{"formula": "GaN:Cl (P63mc, [Cl] = 2.7×10²¹ cm⁻³, 6.25% of N sites)", "case": "non-SOC calculation, ordered array of neutral impurities, host at its undoped r2SCAN lattice constants", "xc": "HSE06 on r²SCAN geometries", "remark": "not checked against measurements; the structure may be peculiar to so small a cell", "calculated gap between the doped cell's filled and empty bands (at the sampled k-points) [eV]": 0.735}
{"formula": "fluorine-doped silicate glass (SiOF) with 7 at% F (Si₃₆F₈O₆₈ supercell)", "case": "reaction Si-F + H2S → Si-SH + HF of one molecule with one Si-F bond, at one 1.58 Å bond picked as typical, with the attacked Si bonded to F at 1.58, O at 1.60, O at 1.62 and O at 1.62 Å, and the leaving F to 1 Si, with the molecule beside it, before it reacts", "xc": "r²SCAN+rVV10", "remark": "the glass is a bond-switching model", "distance from the attacked Si to the leaving F [Å]": 1.58, "distance from the attacked Si to the molecule's S [Å]": 4.30, "distance from the molecule's S to the transferred H [Å]": 1.34, "distance from the leaving F to the transferred H [Å]": 2.69}
{"formula": "NaCl-type GaN with 25% Be and 25% Si substitution on the cation sublattice", "case": "cell and ions relaxed to zero stress, single Ga₂₄Be₁₂Si₁₂N₄₈ SQS cell", "xc": "r²SCAN+rVV10", "effective coordination number of Ga": 5.3, "mean bond length of Ga [Å]": 2.056, "effective coordination number of Si": 5.3, "mean bond length of Si [Å]": 1.887, "effective coordination number of Be": 3.1, "mean bond length of Be [Å]": 1.716}
{"formula": "bare θ-TaN(0001), ending in Ta", "case": "surface Ta atom (bonded to H and 3 N, and to O of the adsorbate; level with the adsorbate-free surface's top heavy atom) beside reacted acetic acid (split into C2H3O (on Ta), O (on Ta) and H (on Ta)), surface coverage 1.12 nm⁻²", "xc": "RPBE ΔSCF on r²SCAN+rVV10 geometries", "remark": "its lab check passed, but had no case like this; the surface is metastable, as it has a lower form; its calibration, in a metal, may not carry over; other products may be lower", "core-level Ta 4f7/2 binding energy (from the Fermi level, calibrated to one measured line) [eV]": 23.06}
{"formula": "gaseous SnMe(OH)", "case": "name: hydroxo(methyl)tin", "xc": "binary-encounter-Bethe (BEB) theory on Hartree-Fock orbitals with an ωB97M-V threshold", "remark": "this method missed its lab check", "peak total electron-impact ionization cross section [Å²]": 8.91}
{"formula": "bare Ti(0001)", "case": "surface Ti atom (bonded to H and 9 Ti, and to 2 O and C of the adsorbate; 0.5 Å above the adsorbate-free surface's top heavy atom) beside reacted acetylacetone (enol) (split into C5H7O (on Ti), O (on Ti) and H (on Ti)), coverage 0.84 per nm²", "xc": "r²SCAN+rVV10", "remark": "other products may be lower", "bond length Ti-H [Å]": 1.98, "shortest bond length Ti-Ti [Å]": 2.77, "longest bond length Ti-Ti [Å]": 3.15, "shortest bond length Ti-O (to the adsorbate) [Å]": 1.91, "longest bond length Ti-O (to the adsorbate) [Å]": 2.01, "bond length Ti-C (to the adsorbate) [Å]": 2.68}
{"formula": "Ni on 1L 1T-ZrS₂ (one adsorbed atom)", "xc": "r²SCAN+rVV10", "distance to the nearest S atom (at its lowest site) [Å]": 2.16, "height above the clean surface's outermost atom (at its lowest site) [Å]": 0.31, "Bader charge (at its lowest site) [e]": 0.27, "magnitude of its Hirshfeld spin moment (at its lowest site) [μB]": 0.00}
{"formula": "gaseous AgCl(C2H4)", "case": "name: chloro(ethylene)silver", "xc": "binary-encounter-Bethe (BEB) theory on G0W0 levels//ωB97X-D3(BJ)", "remark": "not checked against measurements", "total electron-impact ionization cross section at 70 eV [Å²]": 14.8, "total electron-impact ionization cross section at 100 eV [Å²]": 14.5, "total electron-impact ionization cross section at 200 eV [Å²]": 11.7, "total electron-impact ionization cross section at 500 eV [Å²]": 6.99, "total electron-impact ionization cross section at 1000 eV [Å²]": 4.27}
{"formula": "α-cristobalite SiO2(101) with 4.9 single silanols per nm², then modified (OH replaced by Cl: 1.2 per nm²)", "case": "recoil ejection of Si from the surface, silicon at a depth of 2.77 Å from the slab's highest atom, attached through 4 Si–O bonds, recoiling perpendicularly outward, 0 K, 1.63 nm² cell", "xc": "r2SCAN meta-GGA", "remark": "not checked against measurements", "frozen-atom removal energy (to take neutral Si far away with every atom frozen) [eV]": 21.56}
{"formula": "α-Al2O3", "sg": "R-3c", "case": "C on Al's site next to La on Al's site, charge +2, spin 1/2, about C1 symmetry, nucleus: Al with 5 O at 1.79 to 1.97 Å, 2.69 Å from the atom with the most spin", "xc": "HSE06 hybrid DFT", "remark": "the isotropic part lacks core polarization", "principal ²⁷Al hyperfine value (smallest in size) [MHz]": -10.1, "principal ²⁷Al hyperfine value (middle in size) [MHz]": -11.6, "principal ²⁷Al hyperfine value (largest in size) [MHz]": -12.8}
{"formula": "Σ7(321)[-111] symmetric tilt GB of CsCl-type RuAl with P replacing Ru", "case": "3.0 solute atoms/nm²", "xc": "r2SCAN meta-GGA", "remark": "the solute changed the boundary's structure", "shortest P-Ru distance [Å]": 2.26, "shortest P-Al distance [Å]": 2.54, "Bader charge of the P solute [e]": -0.95, "expansion normal to the boundary, relative to the clean one [Å]": 0.04}
{"formula": "isolated Bi adatom at the A step of stepped Hf(0001) (square microfacet)", "xc": "transition-state theory on r²SCAN+rVV10 with PBEsol's prefactor", "remark": "this method missed its lab check on barriers; the slab's magnetism may be an artefact", "rate per path of descending the step by a hop (25 °C) [s⁻¹]": 0.035, "rate per path of descending the step by a hop (100 °C) [s⁻¹]": 18, "rate per path of descending the step by a hop (250 °C) [s⁻¹]": 21000, "rate per path of descending the step by a hop (400 °C) [s⁻¹]": 1.1e+06}